DFT results

compound & space group & case & theory & result \\
\hline
ZrGeSi2O8 & P3m1, No. 156 & - & MACE-MPA-0 (machine-learned potential) & formation enthalpy -2.63 eV/atom \\
ordered Sn0.125Si0.875C & P3m1, No. 156 & - & PW91 & harmonic mean of the directional hole effective masses 0.616 m_e \\
PbTiI6 & R3 & - & vdW-DF2 & elastic stiffness coefficient c33 28.43 GPa; elastic stiffness coefficient c44 8.86 GPa; ν (Hill average) 0.301 \\
tungsten telluride & - & isolated sheet & DFT (LDA) & calculated lowest direct bandgap 1.217 eV \\
TiVO4 & I-4m2, No. 119 & initialized as orthorhombic Pmn2_1 & DFT-PBEsol & largest single-site spin moment (m_max) 0.730 μ_B; energy relative to the Pmc21 phase -12.04 meV/atom \\
NbO2 & I41/amd & -1.5% biaxial strain in the (110) plane, other dimensions held & PET-OMAD-S (machine-learned potential) & strain energy Es 6.716 meV/atom; average in-plane stress (tensile positive) -6.231 GPa \\
CdZnSSe & P3m1, No. 156 & -2.25% biaxial (0001) strain at constant perpendicular cell length & DFT (LDA) & mean distance to the closest neighbouring atom 2.367 angstrom; min. Zn–1NN distance 2.326 angstrom; distance from zinc to the furthest atom in its first coordination sphere 2.374 angstrom \\
Co2Pt3Si10 & I4/mmm, No. 139 & - & SevenNet-l3i5 (machine-learned potential) & atomic volume 14.6 Å³ per atom \\